According to SevenNet-0+D3(BJ) (machine-learned potential), Sn5ZnO6 in Pmm2 (remark: without LO-TO splitting) has a highest phonon wavenumber at q = 0 (without LO–TO splitting) of 440 cm^-1.
At the SevenNet-0 (machine-learned potential) level, hexagonal FePd in No. 194 (remark: without LO-TO splitting) shows a highest phonon wavenumber at q = 0 (without LO–TO splitting) of 236 cm^-1.
At the SevenNet-l3i5 (machine-learned potential) level, tetragonal Mg4ZnO5 in No. 87 (remark: without LO-TO splitting) shows a highest phonon wavenumber at q = 0 (without LO–TO splitting) of 489 cm^-1.
At the PET-OMAD-S (machine-learned potential) level, trigonal Ga2AlPAs2 in No. 156 (remark: without LO-TO splitting) shows a highest phonon wavenumber at q = 0 (without LO–TO splitting) of 407 cm^-1.
At the PBEsol level, orthorhombic Ni2AuSn in No. 63 (remark: without LO-TO splitting) shows a highest phonon wavenumber at q = 0 (without LO–TO splitting) of 233 cm^-1.
According to MACE-MPA-0 (machine-learned potential), WTiO4 in I-4m2 (remark: doubtful: it relaxed to a cell whose proportions differ from the given one's by over 8%; without LO-TO splitting) has a highest phonon wavenumber at q = 0 (without LO–TO splitting) of 457 cm^-1.
At the PBEsol level, trigonal CoZnTe2 in No. 164 (remark: without LO-TO splitting) shows a highest phonon wavenumber at q = 0 (without LO–TO splitting) of 203 cm^-1.
According to PBE, MoSiC2 in R3m (remark: without LO-TO splitting) has a highest phonon wavenumber at q = 0 (without LO–TO splitting) of 771 cm^-1.
At the SevenNet-0 (machine-learned potential) level, monoclinic Pd2Au3Ag in No. 12 (remark: without LO-TO splitting) shows a highest phonon wavenumber at q = 0 (without LO–TO splitting) of 152 cm^-1.
According to MACE-MPA-0 (machine-learned potential), tetragonal RuNiSi4 in No. 123 (remark: doubtful: it relaxed to a cell whose proportions differ from the given one's by over 8%; without LO-TO splitting) has a highest phonon wavenumber at q = 0 (without LO–TO splitting) of 394 cm^-1.
At the PET-OMat-S (machine-learned potential) level, rhombohedral In4GaP5 in No. 160 (remark: without LO-TO splitting) shows a highest phonon wavenumber at q = 0 (without LO–TO splitting) of 344 cm^-1.
According to MACE-MPA-0 (machine-learned potential), monoclinic Ag2Ni3Sn2 in No. 12 (remark: without LO-TO splitting) has a highest phonon wavenumber at q = 0 (without LO–TO splitting) of 199 cm^-1.